Simulation summary

rhombohedral InGaAl3As5 (space group R3m), (11-20) surface, t_film = 8.2 Å by DFT (LDA) (remark: doubtful: it includes the strain energy of another functional's geometry) → E_surf 0.77 J m-2